Calculated properties

* surface reaction HCOOH* → COOH* + H* over Ru(10-15) in the presence of 1.8 adsorbed acac groups per nm², 1.69 nm² cell, acac: acetylacetonate: r²SCAN+rVV10//rev-vdW-DF2 (remark: the same calculation in rev-vdW-DF2 missed its lab check on clean surfaces' barriers; any barrier to entering the layer is left out; the saddle is mainly another motion than the bond's breaking) energy of the transition state relative to the gas-phase reactant -1.61 eV
* cubic yttrium sesquioxide, pair made of a Si atom occupying an Y lattice site and a Ge atom occupying an Y lattice site (SiY–GeY), charge +1, spin 1/2, on the Y site with 6 O at a mean 2.28 Å and the Y site with 6 O at a mean 2.28 Å, about C1 symmetry, nucleus: O with 3 Y at 2.17 to 2.24 Å, 2.59 Å from the atom with the most spin, the lower in isotropic coupling's size of 2 such: PBEsol on HSE06 geometries (remark: this charge is never the stable one) isotropic ¹⁷O hyperfine coupling a -34.2 MHz, axial ¹⁷O hyperfine coupling b (A∥ = a + 2b) -9.41 MHz, quadrupole coupling eQVzz/h of ¹⁷O -1.99 MHz, net spin on the atom (in its Voronoi cell) 0.077 electrons
* amorphous indium gallium zinc oxide with an atomic ratio of In:Ga:Zn = 2:3:1, O atom (bonded to 2 In and 2 Ga; 2.45 Å from the defect) at an O vacancy holding one H (charge -1; as H on metal; the missing O was bonded to 2 In and 2 Ga; nearest metals Ga at 1.8 Å, In at 2.4 Å, Ga at 2.5 Å, In at 3.1 Å and In at 3.3 Å): DFT (r2SCAN) (remark: not checked against measurements; a learned potential made the glass; it may ionize in a larger cell; metals trap two of the electrons, and in HSE06 such forms are almost never as stable as charge +1; without the cell's charged background, about 0.2 eV higher per unit of positive charge; with the core hole its sign may differ) initial-state O 1s binding-energy shift (relative to its element's mean in the defect-free film) 0.20 eV, initial-state O 1s binding-energy shift (relative to the same atom without the defect) 0.66 eV
* V_O + H near the interface of o-Hf0.5Zr0.5O2(100) on amorphous SiO2, a-SiO2 side of interface 1, d = 1.9 Å: hybrid DFT (HSE06) (remark: one site in one model; not checked against measurements) binding energy (positive if bound) relative to interstitial H 2.8 Å into the amorphous SiO2 (Fermi level at the CBM of orthorhombic Hf0.5Zr0.5O2) 0.51 eV
* In2SSe2 quintuple layer of α-In2Se3 type (Se-In-Se-In-S from the top), coherent reversal at constant lattice from tetrahedral-bottom, octahedral-top, s = all-atom path length, polar form with tetrahedral site at bottom: r²SCAN+rVV10 (remark: not checked against measurements) height of the middle anion above the metals' mean at s = 2.63 Å -0.02 Å, height of the middle anion above the metals' mean at s = 3.04 Å -0.12 Å, height of the middle anion above the metals' mean at s = 3.43 Å -0.21 Å, height of the middle anion above the metals' mean at s = 3.81 Å -0.29 Å, height of the middle anion above the metals' mean at s = 4.2 Å -0.35 Å, height of the middle anion above the metals' mean at s = 4.58 Å -0.38 Å
* amorphous oxide of In and Zn in the atomic ratio 1:1, In atom (bonded to 5 O; 3.73 Å from the defect) at interstitial H (charge +1; as a hydroxyl; nearest metals Zn at 2.5 Å, In at 2.6 Å, In at 2.6 Å, In at 2.7 Å and In at 3.1 Å): DFT (r2SCAN) (remark: such values missed their lab check, which had only other elements; a learned potential made the glass; includes a lasting rearrangement of the glass) quadrupole coupling C_Q of ¹¹⁵In 283 MHz, field-gradient asymmetry η 0.33
* hydroxylated α-Al2O3(0001) (15.3 bridging OH nm⁻²), reaction O-H* + O-B(OH)2* → (O)2B(OH)* + H2O (condensation; following O-H* + BCl3 → O-BCl2* + HCl and then O-BCl2* + H2O → O-BCl(OH)* + HCl and then O-BCl(OH)* + H2O → O-B(OH)2* + HCl; the grafted B is bonded to one O of the surface), cell area 1.37 nm²: HSE06-D3(BJ)//r²SCAN+rVV10 (remark: not checked against measurements) activation barrier 1.73 eV, reverse barrier (from the adsorbed products) 0.41 eV
* a-Ga2O3, Ga atom (bonded to 5 O; to 4 O without the defect; 2.85 Å from the defect) at interstitial H (charge -1; as a hydroxyl; nearest metals Ga at 2.4 Å, Ga at 2.5 Å, Ga at 2.6 Å, Ga at 2.6 Å and Ga at 2.9 Å): HSE06 on r²SCAN geometries (remark: such values missed their lab check; a learned potential made the glass; metals trap two of the electrons; includes a lasting rearrangement of the glass; the sign means little, as η is near 1) quadrupole coupling C_Q of ⁷¹Ga 8.0 MHz